DFT results

Zr3RhN in Cmcm, no. 63 was studied in PET-MAD-S 1.6 (machine-learned potential) (remark: without LO-TO splitting), where its highest Γ-point phonon frequency equals 500 cm^-1.
Within EAM (force field), Fe5Co4Ni in P4/m (remark: without LO-TO splitting) is found to have a highest Γ-point phonon frequency of 296 cm^-1.
Co3Pt2Ni4 in C2/m, no. 12 was studied in PBEsol (remark: without LO-TO splitting), where its highest Γ-point phonon frequency equals 254 cm^-1.
LiAuP2 in C2/m, no. 12 was studied in PET-OMat-S (machine-learned potential) (remark: without LO-TO splitting), where its highest Γ-point phonon frequency equals 482 cm^-1.